First-principles data

## W-Ni-P-Si metallic glass (25 at.% Ni, 25 at.% P and 10 at.% Si, balance W)
DFT-r2SCAN results
remark: a learned potential made the glass
harmonic specific heat at 500 K: 0.243 J/(g K)
harmonic specific heat at 600 K: 0.245 J/(g K)

## a-SiB0.562 (density 2.424 g/cm³)
r2SCAN+rVV10 results
remark: a learned potential made the glass
harmonic specific heat at 500 K: 0.992 J/(g K)
harmonic specific heat at 600 K: 1.03 J/(g K)

## amorphous Fe55B35Ta10
DFT-r2SCAN results
remark: a learned potential made the glass
harmonic specific heat at 500 K: 0.432 J/(g K)
harmonic specific heat at 600 K: 0.443 J/(g K)

## amorphous Ge5S81Te14
r2SCAN+rVV10 results
remark: a learned potential made the glass
harmonic specific heat at 500 K: 0.503 J/(g K)
harmonic specific heat at 600 K: 0.509 J/(g K)

## amorphous Pb38Nb32Bi30 oxide
r2SCAN+rVV10 results
remark: a learned potential made the glass
harmonic specific heat at 100 K: 0.148 J/(g K)
harmonic specific heat at 150 K: 0.195 J/(g K)
harmonic specific heat at 200 K: 0.229 J/(g K)
harmonic specific heat at 250 K: 0.254 J/(g K)
harmonic specific heat at 300 K: 0.271 J/(g K)
harmonic specific heat at 400 K: 0.293 J/(g K)

## a-Al-Ba-B-O (cation ratio Al:Ba:B = 55:35:10)
r2SCAN+rVV10 results
remark: a learned potential made the glass
harmonic specific heat at 100 K: 0.214 J/(g K)
harmonic specific heat at 150 K: 0.303 J/(g K)
harmonic specific heat at 200 K: 0.375 J/(g K)
harmonic specific heat at 250 K: 0.432 J/(g K)
harmonic specific heat at 300 K: 0.477 J/(g K)
harmonic specific heat at 400 K: 0.541 J/(g K)

## a-Hf22.7Sc10.3Al8.3O29.3N29.3
r2SCAN+rVV10 results
remark: a learned potential made the glass
harmonic specific heat at 100 K: 0.129 J/(g K)
harmonic specific heat at 150 K: 0.197 J/(g K)
harmonic specific heat at 200 K: 0.252 J/(g K)
harmonic specific heat at 250 K: 0.294 J/(g K)
harmonic specific heat at 300 K: 0.326 J/(g K)
harmonic specific heat at 400 K: 0.367 J/(g K)

## a-Si-Al-B-Ca-O (cation ratio Si:Al:B:Ca = 49:17:17:17)
r2SCAN+rVV10 results
remark: a learned potential made the glass
harmonic specific heat at 100 K: 0.285 J/(g K)
harmonic specific heat at 150 K: 0.439 J/(g K)
harmonic specific heat at 200 K: 0.567 J/(g K)
harmonic specific heat at 250 K: 0.672 J/(g K)
harmonic specific heat at 300 K: 0.760 J/(g K)
harmonic specific heat at 400 K: 0.893 J/(g K)

## Ni-Au-B metallic glass (22 at.% Au and 17 at.% B, balance Ni)
DFT-r2SCAN results
remark: a learned potential made the glass; the alloy has partly unmixed
harmonic specific heat at 500 K: 0.294 J/(g K)
harmonic specific heat at 600 K: 0.298 J/(g K)

## a-Si-Al-Ca-O (cation ratio Si:Al:Ca = 66:22:12)
r2SCAN+rVV10 results
remark: a learned potential made the glass; the cells have voids
harmonic specific heat at 500 K: 0.961 J/(g K)
harmonic specific heat at 600 K: 1.02 J/(g K)

## a-Si0.606C0.394:H (6 at.% H, density 2.329 g/cm³)
r2SCAN+rVV10 results
remark: a learned potential made the glass
harmonic specific heat at 100 K: 0.207 J/(g K)
harmonic specific heat at 150 K: 0.386 J/(g K)
harmonic specific heat at 200 K: 0.543 J/(g K)
harmonic specific heat at 250 K: 0.672 J/(g K)
harmonic specific heat at 300 K: 0.773 J/(g K)
harmonic specific heat at 400 K: 0.912 J/(g K)

## a-Zn-Ge-Sn-O (cation ratio Zn:Ge:Sn = 56:30:14)
r2SCAN+rVV10 results
remark: a learned potential made the glass
harmonic specific heat at 500 K: 0.553 J/(g K)
harmonic specific heat at 600 K: 0.572 J/(g K)

## a-Hf-Sc-Al-La-O (cation ratio Hf:Sc:Al:La = 48:23:19:10)
r2SCAN+rVV10 results
remark: a learned potential made the glass
harmonic specific heat at 100 K: 0.141 J/(g K)
harmonic specific heat at 150 K: 0.217 J/(g K)
harmonic specific heat at 200 K: 0.277 J/(g K)
harmonic specific heat at 250 K: 0.323 J/(g K)
harmonic specific heat at 300 K: 0.357 J/(g K)
harmonic specific heat at 400 K: 0.400 J/(g K)

## amorphous Ta35Ti7Te58 oxide
r2SCAN+rVV10 results
remark: a learned potential made the glass
harmonic specific heat at 100 K: 0.160 J/(g K)
harmonic specific heat at 150 K: 0.227 J/(g K)
harmonic specific heat at 200 K: 0.278 J/(g K)
harmonic specific heat at 250 K: 0.316 J/(g K)
harmonic specific heat at 300 K: 0.344 J/(g K)
harmonic specific heat at 400 K: 0.381 J/(g K)

## Mo-Ta-Ti metallic glass (26 at.% Ta and 22 at.% Ti, balance Mo)
DFT-r2SCAN results
remark: a learned potential made the glass; some cells are partly ordered
harmonic specific heat at 100 K: 0.152 J/(g K)
harmonic specific heat at 150 K: 0.188 J/(g K)
harmonic specific heat at 200 K: 0.206 J/(g K)
harmonic specific heat at 250 K: 0.214 J/(g K)
harmonic specific heat at 300 K: 0.220 J/(g K)
harmonic specific heat at 400 K: 0.225 J/(g K)

## amorphous Si76La24 oxide
r2SCAN+rVV10 results
remark: a learned potential made the glass
harmonic specific heat at 100 K: 0.224 J/(g K)
harmonic specific heat at 150 K: 0.331 J/(g K)
harmonic specific heat at 200 K: 0.417 J/(g K)
harmonic specific heat at 250 K: 0.488 J/(g K)
harmonic specific heat at 300 K: 0.546 J/(g K)
harmonic specific heat at 400 K: 0.633 J/(g K)